Relaxed structures from a DFT study of the aqueous equilibrium [Rh(H2O)6]³⁺ + C5H7O2⁻ ⇌ [Rh(C5H7O2)(H2O)4]²⁺ + 2 H2O; ligand, in any protonation state: acetylacetonate

They can include metastable forms and fragments. Learned potentials proposed many of the starting structures.

A dissolved species (5 C, 15 H, 6 O and 1 Rh atoms, charge +2, singlet), relaxed in B3LYP-D4 in a continuum of water:
27
pbc="F F F"
Rh -0.192 1.239 0.249
C 0.833 -2.448 2.072
C 0.467 -1.467 0.998
O 0.321 -0.26 1.421
C 0.314 -1.892 -0.33
C -0.021 -1.096 -1.435
C -0.125 -1.701 -2.804
O -0.261 0.17 -1.404
H 0.03 -2.47 2.827
H 1.75 -2.108 2.58
H 0.985 -3.456 1.668
H 0.478 -2.95 -0.524
H 0.071 -2.78 -2.787
H 0.595 -1.204 -3.473
H -1.132 -1.513 -3.208
O -0.197 2.478 1.94
O 1.79 1.656 -0.062
O -0.681 2.914 -0.91
O -2.162 0.79 0.603
H 0.527 3.129 1.929
H -0.084 1.976 2.767
H 2.01 1.735 -1.009
H 2.372 0.955 0.287
H -1.373 3.468 -0.505
H -1.019 2.674 -1.792
H -2.622 1.476 1.12
H -2.677 0.686 -0.219

A dissolved species (5 C, 15 H, 6 O and 1 Rh atoms, charge +2, singlet), relaxed in B3LYP-D4 in a continuum of water:
27
pbc="F F F"
Rh -1.177 0.032 0.329
C 1.886 -2.474 -1.188
C 1.209 -1.239 -0.669
O -0.034 -1.408 -0.379
C 1.925 -0.04 -0.536
C 1.432 1.188 -0.071
C 2.333 2.386 0.007
O 0.226 1.414 0.319
H 1.367 -2.813 -2.1
H 1.795 -3.278 -0.441
H 2.944 -2.294 -1.412
H 2.973 -0.065 -0.827
H 3.35 2.152 -0.328
H 2.359 2.752 1.046
H 1.914 3.194 -0.614
O -1.657 0.553 -1.595
O -2.502 1.495 1.029
O -0.591 -0.488 2.224
O -2.731 -1.368 0.447
H -2.984 1.227 1.832
H -1.254 -1.037 2.682
H -1.716 -0.219 -2.188
H -2.5 -2.215 0.024
H -0.442 0.286 2.798
H -2.052 2.328 1.257
H -2.519 1.005 -1.657
H -3.552 -1.074 0.014

A dissolved species (5 C, 15 H, 6 O and 1 Rh atoms, charge +2, singlet), relaxed in B3LYP-D4 in a continuum of water:
27
pbc="F F F"
Rh -1.035 0.319 0.562
C 0.539 -1.427 -2.964
C 0.507 -0.782 -1.61
O -0.68 -0.519 -1.185
C 1.7 -0.519 -0.921
C 1.828 0.065 0.349
C 3.185 0.274 0.953
O 0.856 0.461 1.095
H 0.046 -0.764 -3.693
H 1.564 -1.637 -3.29
H -0.039 -2.364 -2.932
H 2.623 -0.8 -1.422
H 3.319 1.344 1.18
H 3.985 -0.065 0.285
H 3.243 -0.273 1.908
O -1.545 1.146 2.418
O -0.867 2.161 -0.324
O -1.098 -1.553 1.394
O -3.073 0.284 0.083
H -0.773 1.488 2.905
H -2.165 1.893 2.348
H -0.373 2.795 0.228
H -1.732 2.576 -0.5
H -1.556 -2.198 0.825
H -1.567 -1.57 2.249
H -3.263 -0.229 -0.723
H -3.627 -0.108 0.782

A dissolved species with 12 outer waters (5 C, 39 H, 18 O and 1 Rh atoms, charge +2, singlet), relaxed in B3LYP-D4 in a continuum of water:
63
pbc="F F F"
Rh 0.567 -0.282 0.472
C 3.392 -3.448 -0.05
C 2.831 -2.056 -0.026
O 1.608 -1.984 0.364
C 3.629 -0.969 -0.412
C 3.258 0.384 -0.431
C 4.247 1.433 -0.848
O 2.103 0.847 -0.109
H 2.79 -4.065 -0.738
H 3.299 -3.893 0.953
H 4.441 -3.463 -0.366
H 4.648 -1.197 -0.717
H 5.209 0.996 -1.14
H 4.4 2.134 -0.012
H 3.829 2.011 -1.686
O -0.008 -0.453 -1.488
O -0.544 1.439 0.533
O 1.239 -0.062 2.395
O -1.073 -1.398 1.118
H -1.39 1.508 1.058
H 0.617 -0.5 3.042
H 0.005 -1.402 -1.83
H -0.981 -2.346 0.836
H 1.297 0.903 2.668
H 0.001 2.247 0.694
H -0.94 -0.113 -1.649
H -1.975 -1.089 0.779
O 1.001 1.754 -2.979
H 0.694 1.607 -3.887
H 0.749 0.94 -2.493
O -2.446 0.459 -2.003
H -2.746 0.341 -2.917
H -2.566 1.426 -1.784
O -0.165 3.903 -1.749
H -0.092 4.679 -2.325
H 0.24 3.151 -2.256
O -0.02 -2.936 -2.343
H -0.737 -3.1 -2.975
H -0.262 -3.44 -1.534
O -0.578 -1.366 3.844
H -1.038 -1.471 2.982
H -1.157 -0.8 4.377
O 1.286 3.453 0.531
H 0.824 3.815 -0.262
H 1.833 2.719 0.183
O -2.744 3.008 -1.194
H -1.844 3.389 -1.332
H -2.816 2.84 -0.236
O -3.411 -0.613 0.287
H -3.233 -0.326 -0.641
H -4.11 -1.31 0.259
O -2.96 1.751 1.509
H -3.323 0.884 1.205
H -3.179 1.829 2.449
O 1.456 2.478 3.14
H 1.321 3.01 2.327
H 0.736 2.737 3.735
O -0.382 -3.841 0.244
H -0.485 -4.691 0.699
H 0.529 -3.53 0.429
O -5.296 -2.598 0.218
H -6.19 -2.28 0.014
H -5.388 -3.053 1.071
